First-principles data

InGaZnO4 in P2/m, W on In's site next to a vacancy of In, Ga and Zn ordered in rows, charge -1, spin 1/2, on the In site with 6 O at a mean 2.19 Å and the In site with 6 O at a mean 2.19 Å, about C1 symmetry, nucleus: Zn with 4 O at 1.96 to 2.03 Å, 3.58 Å from the atom with the most spin by HSE06 (remark: sensitive to the k-mesh) -> quadrupole coupling eQVzz/h of ⁶⁷Zn 8.56 MHz, field-gradient asymmetry η 0.52, net spin on the atom (in its Voronoi cell) 0.002 electrons, net s spin on the atom (in its PAW sphere) 0.001 electrons, net p spin on the atom (in its PAW sphere) 0.001 electrons, net d spin on the atom (in its PAW sphere) 0.001 electrons
beta-gallium oxide, Zn$_\text{Ga}$-In$_\text{Ga}$, charge 0, spin 1/2, on the Ga site with 4 O at a mean 1.84 Å and the Ga site with 6 O at a mean 2.00 Å, about Cs symmetry, nucleus: Zn with 4 O at 1.88 to 2.02 Å, part of the defect, 2.02 Å from the atom with the most spin by HSE06 -> quadrupole coupling eQVzz/h of ⁶⁷Zn 28.5 MHz, field-gradient asymmetry η 0.40, net spin on the atom (in its Voronoi cell) 0.017 electrons, net s spin on the atom (in its PAW sphere) -0.005 electrons, net p spin on the atom (in its PAW sphere) -0.005 electrons, net d spin on the atom (in its PAW sphere) 0.027 electrons
GaN (gallium nitride), V$_\text{Ga}$-Zn$_\text{Ga}$, charge -1, spin 3/2, about C1 symmetry, nucleus: Zn with 4 N at 1.97 to 2.04 Å, part of the defect, 1.97 Å from the atom with the most spin by r2SCAN on HSE06 geometries -> quadrupole coupling eQVzz/h of ⁶⁷Zn 10.6 MHz, net spin on the atom (in its Voronoi cell) 0.013 electrons
ZnO (zinc oxide), Mo$_\text{Zn}$, charge +3, spin 1/2, about Cs symmetry, nucleus: Zn with 4 O at 1.95 to 2.09 Å, 3.46 Å from the atom with the most spin, mean of 2 alike by r2SCAN on HSE06 geometries -> quadrupole coupling eQVzz/h of ⁶⁷Zn 18.2 MHz, net spin on the atom (in its Voronoi cell) 0.007 electrons
alpha-Al2O3 in R-3c, N on O's site next to Zn on Al's site, charge +1, spin 1/2, about C1 symmetry, nucleus: Zn with 4 O at 1.84 to 2.01 Å and 1 N at 2.22 Å, part of the defect, 2.22 Å from the atom with the most spin by DD-PBE0 on HSE06 geometries (remark: this charge is never the stable one) -> quadrupole coupling eQVzz/h of ⁶⁷Zn -28.2 MHz, net spin on the atom (in its Voronoi cell) 0.018 electrons